Computed values

RPBE gives a single Cu adatom at a B step (with a triangular microfacet), with Sn in every second site of its edge, of Cu(111) (remark: the adatom is metastable, as it's lower once it enters or rearranges the surface; the added element's arrangement is assumed) an energy at the step's foot relative to the terrace of -0.404 eV.